First-principles data

crystal & system & method & remark & passivation reaction energy (negative if exothermic) exchanging atoms with Si and tetragonal In (Fermi level at mid-gap of InP) [eV] \\
\hline
In dangling bond (backed by two P and one O) with Si in place of the In near the interface of Al2O3 on In-terminated InP(001) & in the InP layer, 0.3 Å from its lower cation-terminated (001) boundary with Al2O3 (interface 2) & hybrid DFT (HSE06) & one site in one model; the defect moves or rebonds away from this site; a hybrid's energy for a metal is a doubtful reference; not checked against measurements & -0.24 \\